Calculated properties

Compound; Space group; System; Functional; Remark; Result
rhombohedral MoO11Ta2W; R3m, #160; -; optB88-vdW; doubtful; hole mass (harmonic mean over directions) 2.029 m_e
Ag2Cd3HgAl2S8; Pm; -; PBEsol; -; "hole mass (harmonic mean over directions) 0.351 m_e; energy of mixing from AgCd2AlS4 and AgHg2AlS4 in the Ama2 structure -1.288 meV/atom"
monoclinic CaNb2O6; C2/m, #12; -; r²SCAN+D3(BJ)-ATM; doubtful; hole mass (harmonic mean over directions) 1.480 m_e
ZrSnS4; P21/m; -; rVV10; -; "hole mass (harmonic mean over directions) 0.581 m_e; shear modulus (Hill average) 20.19 GPa; Young's modulus (Hill average) 51.07 GPa; Poisson's ratio (Hill average) 0.265"
rhombohedral MgPbSe2; R3m, #160; -; LDA; -; hole mass (harmonic mean over directions) 0.376 m_e
ScOCl; Pmmn; -; HSE06+D3; doubtful; hole mass (harmonic mean over directions) 0.915 m_e
ZrS2; R-3m; sheet, 3 layers; N12; -; hole mass (harmonic mean over directions) 0.290 m_e
hexagonal AgAuCs6O2; P-6m2, #187; -; vdW-DF-cx; doubtful; hole mass (harmonic mean over directions) 7.090 m_e
orthorhombic CsKS; Pnma, #62; -; TASK; doubtful; hole mass (harmonic mean over directions) 2.241 m_e
orthorhombic OS2Sb2; Cmc2_1, #36; -; rSCAN; -; hole mass (harmonic mean over directions) 0.449 m_e
monoclinic Ga2Ge2O7; C2/m, #12; -; r2SCAN; -; hole mass (harmonic mean over directions) 1.853 m_e
trigonal CoCs2FS2; P-3m1, #164; -; HSE06; doubtful; hole mass (harmonic mean over directions) 1.521 m_e
tetragonal LiO4PZn; I-4, #82; -; vdW-DF3-opt1; -; hole mass (harmonic mean over directions) 2.859 m_e
orthorhombic Ag2KO4Rb; Amm2, #38; -; SCAN; doubtful; hole mass (harmonic mean over directions) 4.383 m_e
KNa3O2; Imma; -; LMBJ; doubtful; hole mass (harmonic mean over directions) 7.569 m_e
PbGaF5; C2/c; -; PBEsol; -; hole mass (harmonic mean over directions) 2.373 m_e
rhombohedral CaIMgSb; R-3m, #166; atomically thin sheet, layer count 2; LDA; -; hole mass (harmonic mean over directions) 0.297 m_e
orthorhombic BaLaNO; Pca2_1, #29; -; r2SCAN; -; hole mass (harmonic mean over directions) 1.721 m_e
trigonal GaHPRb; P3m1, #156; -; r²SCAN+D3(BJ); -; hole mass (harmonic mean over directions) 1.053 m_e
Na4AgI5; R-3m; -; LDA; -; hole mass (harmonic mean over directions) 1.064 m_e
trigonal Cl6GeRbV; P312, #149; -; HLE16; doubtful; hole mass (harmonic mean over directions) 5.289 m_e
trigonal AlF6LiRb2; P-3m1, #164; -; PBEsol; -; "hole mass (harmonic mean over directions) 6.650 m_e; shear modulus (Hill average) 8.93 GPa; Young's modulus (Hill average) 23.93 GPa; elastic constant C11 49.29 GPa; elastic constant C12 17.65 GPa"
monoclinic F4Ge3SiSr4; Pm, #6; -; LDA; -; hole mass (harmonic mean over directions) 0.959 m_e
Cu2C2N2TeS; Pm; -; r2SCAN; -; hole mass (harmonic mean over directions) 0.465 m_e
triclinic Br4Ra; P-1, #2; -; r2SCAN; -; hole mass (harmonic mean over directions) 1.673 m_e
As2OSe2; C2/m; -; rev-vdW-DF2; doubtful; hole mass (harmonic mean over directions) 0.631 m_e
cubic CoGeNb; F-43m, #216; -; OFR2; doubtful; hole mass (harmonic mean over directions) 0.591 m_e
tetragonal Ag2SrTe2; I4/mmm, #139; -; rSCAN; -; hole mass (harmonic mean over directions) 0.434 m_e
AlGaGe2O7; Cc; -; r2SCAN; doubtful; hole mass (harmonic mean over directions) 4.575 m_e
hexagonal AgBa2LiP2; P-6m2, #187; -; WC; -; hole mass (harmonic mean over directions) 0.138 m_e
cubic CsN4NbRbV; F-43m, #216; -; BEEF-vdW; doubtful; hole mass (harmonic mean over directions) 0.396 m_e
rhombohedral Ag2BiHg6O12Sb; R-3, #148; -; WC; doubtful: the gap is so narrow that the bands may be inverted; hole mass (harmonic mean over directions) 1.571 m_e